Compound; Case; Theory; Remark; ¹⁷O NMR quadrupolar coupling parameter C_Q [MHz]
low-density amorphous InGaZnO₄ (5.24 g/cm³); "O atom (bonded to 1 In, 1 Ga and 1 Zn; 3.06 Å from the defect) at an O vacancy holding one H (charge -1; as H on metal; the missing O was bonded to 2 Ga and 2 Zn; nearest metals Ga at 1.8 Å, Zn at 2.5 Å, Ga at 2.9 Å, In at 3.3 Å and Zn at 3.5 Å)"; HSE06 on r2SCAN geometries; "such values missed their lab check; a learned potential made the glass; it may ionize in a larger cell; metals trap two of the electrons, and in HSE06 such forms are almost never as stable as charge +1; includes a lasting rearrangement of the glass"; 5.12